silicon carbide (SiC) (F-43m), recoil event initiated on the carbon sublattice, primary knock-on atom with 4 bonds to Si, initial kinetic energy 22.6 eV, directed along [1 0.08 0.09], 55° from head-on with a bonded neighbor, aimed 0.5 Å wide of the C atom 4.3 Å ahead, one 184-atom simulation at 0 K / r2SCAN molecular dynamics / time to peak potential energy: 30.4 fs / PKA displacement at the potential energy maximum: 2.99 Å / C–C distance of closest approach in the simulation cell: 1.27 Å / minimum C–Si distance reached in the cell: 1.43 Å / Si–Si distance of closest approach in the simulation cell: 2.27 Å
Gd-doped wurtzite Al₀.₇₅Sc₀.₂₅N with Gd on 16.7% of cation sites, fully relaxed, single Al₂₈Sc₁₂Gd₈N₄₈ SQS / LDA / open-circuit longitudinal sound velocity along the c axis: 7.22 km s⁻¹
dissociation of adsorbed SiClOH into SiOH* and Cl* on Si-terminated Mo₃Si(110) / r2SCAN+rVV10//rev-vdW-DF2 (remark: the same calculation in rev-vdW-DF2 missed its lab check) / activation energy from the adsorbed reactant: 0.49 eV
NbAs (I41md), free-standing 1.21 nm thick (100) film, 7 atomic layers, 300 K, current along [010] / r²SCAN (remark: not checked against measurements; magnetic here, unlike the bulk, perhaps spuriously; functionals differ widely on its moments; very sensitive to the Fermi level) / ballistic electrical conductance per unit width with a rigid -0.2 eV shift of the Fermi level: 5.20 G₀/nm / ballistic electrical conductance per unit width with a rigid -0.1 eV shift of the Fermi level: 5.38 G₀/nm / ballistic electrical conductance per unit width with a rigid +0.1 eV shift of the Fermi level: 2.60 G₀/nm / ballistic electrical conductance per unit width with a rigid +0.2 eV shift of the Fermi level: 2.94 G₀/nm
LaF3(0001), reaction La(SCH3)* + 2 F* → La vacancy + LaF2(SCH3)(g) at a top La atom (originally bonded to 9 F), 1.33 nm² cell / rev-vdW-DF2//r2SCAN+rVV10 (remark: not checked against measurements) / E_des of the etch product: 5.62 eV
Mn-doped tetragonal (P42/nmc) Hf₀.₅Zr₀.₅O₂ with Mn on 6.25% of cation sites and compensating vacancies on 3.12% of O sites, fully relaxed, single Hf₁₅Zr₁₅Mn₂O₆₂ SQS / PBEsol (remark: the same calculation in r2SCAN+rVV10 missed its lab check) / tr(ε^S)/3 (static, relative): 45.3 / lowest principal clamped static permittivity ε^S: 21.8 / middle principal static relative permittivity at fixed strain: 44.7 / highest principal static k value at fixed strain: 69.5
vacancy-compensated Mg-doped ZrO₂ (monoclinic, P21/c) with 3.12% Mg on cation sites and 1.56% vacancies on O sites, in-plane lattice fixed to the polar phase's (001) plane at -1% biaxial strain, most stable orientation of this phase, one Zr₃₁MgO₆₃ special quasirandom structure / PBEsol (remark: not checked against measurements) / short lattice constant of the pseudocubic cell: 4.998 Å / second-longest pseudocubic lattice parameter: 5.195 Å / length of the longest pseudocubic cell edge: 5.332 Å
thermal ALD of RhSi on Si-terminated MnP-type RhSi(011) (axes b < a < c) from RhCp(CO)2, then SiH4, doses: 10 Pa for 2 s then 100 Pa for 10 s, with 5 s purges / a mean-field microkinetic model on r2SCAN+rVV10//rev-vdW-DF2 (worse than guessing on published processes) (remark: this model missed its lab check; the model has no sink for the precursor's carbon, so any that stays limits growth; self-limited growth, with solid C favoured) / net GPC (Rh, 400 °C): 2.9 atoms/nm² / net GPC (Si, 400 °C): 3.8 atoms/nm²
free pair of neutral sodium and barium atoms, lowest of the calculated electronic states / scalar-relativistic r2SCAN / highest occupied one-electron energy level at an internuclear separation of 0.2 Å: -2.48 eV / highest occupied one-electron energy level at an internuclear separation of 0.25 Å: -2.21 eV / highest occupied one-electron energy level at an internuclear separation of 0.3 Å: -2.21 eV / highest occupied one-electron energy level at an internuclear separation of 0.35 Å: -2.20 eV / highest occupied one-electron energy level at an internuclear separation of 0.4 Å: -1.87 eV / highest occupied one-electron energy level at an internuclear separation of 0.45 Å: -2.91 eV
Si₀.₅Ge₀.₅(100)-(2×1) slab whose dimer atoms each carry one H, F atom (bonded to Si of the surface) of reacted NF3 (split into F2N (on Ge) and F (on Si)), at a coverage of 0.82/nm² / PBEsol ΔSCF on r2SCAN+rVV10 geometries (remark: not checked against measurements; one random arrangement of the alloy; other products may be lower) / ΔBE(F 1s) vs. F bonded to N in NF₃(g): -4.54 eV
gas-phase electron-impact dissociative ionization CHClI₂ + e⁻ → H⁺ + CClI₂ + 2e⁻ / B2GP-PLYP-D3(BJ)//ωB97X-D3(BJ) (remark: this method's mean absolute error is over its lab check's limit) / 0 K thermochemical threshold energy: 17.38 eV
Ru(0001) with a quarter monolayer of atomic oxygen adsorbed at hcp hollows in a (2×2) arrangement, Cl atom (in Cl3Ti; bonded to Ti, and to Ru of the surface; one of 2 alike) of reacted TiCl4 (split into Cl3Ti (on O and Ru) and Cl (on Ru)), at a coverage of 0.99/nm² / r2SCAN on r2SCAN+rVV10 geometries (remark: other products may be lower) / Bader charge on Cl in the ground state: -0.55 e / Cl Bader charge (core-hole state, incl. hole charge): -0.01 e / screening electrons gained by the adsorbate with the core hole (Bader count, which overstates charge transfer): 0.58
Ti vacancy in a stack of orthorhombic Hf0.5Zr0.5O2 between TiN(111) electrodes, in the outermost electrode layer at interface 1, site coordinated by 3 N, 1 O and 1 Zr, areal density 6.3×10¹³ cm⁻² / r²SCAN (remark: one site in one model; the defect moves or rebonds away from this site; includes another atom's leaving its site; includes a wider rearrangement of the stack; another form of the defect shifts it differently; the oxide holds a little charge at the Fermi level; only its sign was checked against measurements) / change in electron barrier height, ΔΦB,n (positive = higher EWF): 0.26 eV
rock salt Al0.67Sc0.33N with Mg on 6.25% of the cation sites and compensating vacancies on 2.08% of the N sites, stress-free, one quasi-random Al29Sc16Mg3N47 cell / LDA (remark: not checked against measurements) / a-axis length: 4.196 Å
tungstic oxide (WO₃) (P2₁/c), niobium-for-tungsten substitution / HSE06 (remark: less sure for a partly filled d or f shell; the host's gap is unsure) / ε(+3/+2) − Ev: 0.48 eV / Ec − ε(+3/+2): 2.64 eV
a-In–Ga–Zn–O with cation ratio In:Ga:Zn = 2:1:3, In atom (neighbours O at 2.04, 2.11, 2.12, 2.15 and 2.26 Å; nearest metal Ga at 2.93 Å; 4.78 Å from the defect) at an O vacancy (charge +1; the missing O was bonded to 2 In and 1 Zn; nearest metals In at 2.1 Å, In at 2.3 Å, Zn at 2.3 Å, In at 3.0 Å and In at 3.2 Å) / r²SCAN (remark: not checked against measurements; a learned potential made the glass; this method's Ga and In couplings were 30 to 70% too small in two measured radicals; the isotropic part lacks core polarization; this form is never the stable one in HSE06) / Fermi contact term for ¹¹⁵In: 130 MHz / principal hyperfine parameter Aii of ¹¹⁵In (smallest in magnitude): 127 MHz / ¹¹⁵In A-tensor principal value (middle by absolute value): 127 MHz / ¹¹⁵In hyperfine coupling tensor principal component (largest in magnitude): 137 MHz
AlHBr₂(a) → AlHBr(a) + Br(a) on the W(110) facet / rev-vdW-DF2 (remark: this method puts whole depositions too far uphill) / reaction energy with each species adsorbed separately: -0.62 eV
Cu(100) with 1.0 F per nm² on its terrace, etch step *Cu + *F → CuF(g) (the Cu is an adatom, and takes F from the terrace), 1.01 nm² cell / r2SCAN+rVV10 / copper-fluorine distance in the transition-state geometry, for the bond that forms: 2.19 Å / Cu-F separation at the saddle point (bond broken in the reaction): 2.25 Å / lower bound on ν‡, the imaginary frequency at the saddle point: 120 1/cm
gaseous MoO2(OiPr), name: isopropoxodioxomolybdenum / PBE0-D3(BJ)//ωB97X-D3(BJ) (remark: not checked against measurements) / VIE: 8.75 eV / adiabatic ionisation energy: 8.39 eV / EA (vertical): 1.45 eV / adiabatic electron affinity (AEA): 1.66 eV / negative-ion vertical detachment energy: 1.79 eV
4H-SiC (space group P6₃mc) with 1.56% of the C atoms replaced by Ge (7.6×10²⁰ cm⁻³), dopants: neutral and periodic, site: quasi-cubic, neighbors: 4 Si, lattice: undoped r2SCAN, site symmetry: 3m, SOC: off / LAK on r2SCAN geometries (remark: not checked against measurements; another form is close in energy, and other methods may prefer it; the valence band edge is ill-defined) / doping-induced shift of the lowest sublevel of the split valence band edge: -0.173 eV / spectral weight (SW) of the lowest of the levels split from the top of the valence band: 63 % / energy of the second-lowest VBM-derived level in the doped crystal relative to the undoped VBM: 0.453 eV / Bloch spectral weight of the second level of the split VBM in order of increasing energy: 34 %
gas-phase reaction GeMe(NMe2)3 → GeMe(NMe2)2 + NMe2 / a collision-limit estimate on PBE0-D3(BJ) (remark: not checked against measurements) / log₁₀ of the upper-bound high-pressure-limit rate coefficient in s⁻¹ at 200 °C: -11.5 / log₁₀ of the upper-bound high-pressure-limit rate coefficient in s⁻¹ at 300 °C: -5.9 / log₁₀ of the upper-bound high-pressure-limit rate coefficient in s⁻¹ at 400 °C: -2.0
gold adatom on tantalum (110) / r2SCAN+rVV10 / minimum adatom–Ta distance at the TS of the lowest-barrier hop: 2.63 Å / zTS − z_top(clean) for the lowest-barrier hop: 2.11 Å / Bader charge at the transition state of the lowest-barrier hop: -0.72 e / size of the adatom's Hirshfeld spin moment at the activated state of the easiest hop: 0.00 μB
aluminum nitride (AlN), zinc-for-aluminum substitution, charge state -1, free-carrier scattering neglected, defect concentration 1 × 10²⁰ cm⁻³, directionally averaged / PBEsol (partly with r2SCAN force constants) + T-matrix and Boltzmann transport (remark: the same calculation in r2SCAN missed its lab check on dopants that give free carriers; the defect's scattering is probably a little low) / κL (300 K, boundary MFP 20 nm): 28.2 W/(m K) / κL (300 K, boundary MFP 100 nm): 58.3 W/(m K) / κL (300 K, boundary MFP 1000 nm): 96.8 W/(m K)
amorphous HfO2 with 6.7 OH per nm², reaction O-H* + Hf(OtBu)4 → O-Hf(OtBu)3* + tBuOH (Hf(OtBu)4 = tetrakis(tert-butoxo)hafnium) at a full inhibitor layer of butylphosphonic acid (bound by BuPO3H2 + OH* → PC4H10O3* + H2O; 3.3 per nm²), 1.19 nm² cell, gas at 10 Pa / transition-state theory on ωB97M-V//r2SCAN+rVV10 (remark: not checked against measurements; crowded by its periodic images; from a constrained structure, not a true saddle; one patch of a glass that a learned potential made; other bonds change too; the final products' energy is unknown; with estimated vibrations) / log10 of net reaction events per site per second at 150 °C, disregarding competing reactions: -73.5 / log10 of net reaction events per site per second at 250 °C, disregarding competing reactions: -61.0 / log10 of net reaction events per site per second at 350 °C, disregarding competing reactions: -52.5
gallium(III) nitride (GaN), nickel at an interstitial site, in the most stable geometry along its diffusion pathway / r²SCAN (remark: not checked against measurements) / P_min (q = 0), lowest principal value of the elastic dipole tensor Pij (P > 0 for expansion): 13.8 eV / P2 (q = 0), elastic dipole tensor eigenvalue with P1 ≤ P2 ≤ P3 (positive for expansion): 15.1 eV / highest principal component of the elastic dipole tensor, P_max (charge state 0, positive for expansion of the host): 19.4 eV
alpha-aluminium oxide, nitrogen–vacancy defect pair (N(O)–V(Al)), most stable geometry for each charge state / HSE06 (remark: not checked against measurements) / trace of the relaxation volume tensor for q = -3, EF at the VBM: 9.0 Å^3 / V_rel (q = -3, EF = CBM): -15.6 Å^3
missing O atom with F added, near the boundary of amorphous HfO₂ on amorphous In₃GaZn₂O₈, a-HfO₂ side of interface 1, d = 5.1 Å / r²SCAN (remark: one site in one model; shallow levels aren't counted) / lowest-formation-energy charge state across the whole amorphous In₃GaZn₂O₈ band gap: 1 e
IrO2 (P42/mnm), r2SCAN structure / LAK + Boltzmann transport with a constant relaxation time (remark: the same calculation in r2SCAN missed its lab check on Hall coefficients for a constant mean free path) / 295 K ordinary Hall coeff. (low field, B along a, − for electrons, + for holes): 2.51 ×10⁻¹⁰ m³/C / initial slope dρ_H/dB of the ordinary Hall resistivity at 295 K for B ∥ c (negative if electron-like): -1.05 ×10⁻¹⁰ m³/C / 295 K ordinary Hall coeff. (low field, avg. over directions, − for electrons, + for holes): 1.32 ×10⁻¹⁰ m³/C
In-Zn-O in the amorphous phase (In:Zn at. ratio 1:3), Zn atom (bonded to 5 O; to 4 O without the defect; 2.34 Å from the defect) at interstitial H (charge +1; as a hydroxyl; nearest metals Zn at 2.3 Å, In at 2.5 Å, Zn at 2.7 Å, Zn at 2.7 Å and Zn at 2.8 Å) / LAK on r2SCAN geometries (remark: such values missed their lab check; a learned potential made the glass; includes a lasting rearrangement of the glass) / QCC C_Q for Zn-67: -12.4 MHz
NiAl(110) slab with one Cl atom substituted at the Ni site 4.2 Å below its Al/Ni-terminated surface / r2SCAN+rVV10 on rescaled rev-vdW-DF2 geometries (remark: the same calculation in rev-vdW-DF2 missed its lab check on pure metals) / ΔE_sub for μ(Cl) = E(HCl gas) − ½ E(H₂ gas) and μ(Ni) = E(FM solid Ni): 4.65 eV
ZrCuGe (Pnma), r²SCAN meta-GGA geometry, axes labelled c, a, b from longest to shortest / HSE06 / G/A (ballistic) across (001): 0.309 ×10¹⁵ S/m² / G/A (ballistic) across (100): 0.441 ×10¹⁵ S/m² / G/A (ballistic) across (010): 0.336 ×10¹⁵ S/m² / G/A (ballistic) across (110): 0.356 ×10¹⁵ S/m² / G/A (ballistic) across (101): 0.411 ×10¹⁵ S/m² / G/A (ballistic) across (011): 0.331 ×10¹⁵ S/m²
CH₃CHOH(a) → CH₂CHOH(a) + H(a) on the Rh(111) facet / rev-vdW-DF2 / carbon-hydrogen distance in the activated complex (bond being broken): 1.50 Å / magnitude of the imaginary frequency at the transition state in the rigid-slab approximation: 852 1/cm / q_ads(TS), net Bader charge: -0.03 e / change in forward activation energy on including zero-point energy: -0.15 eV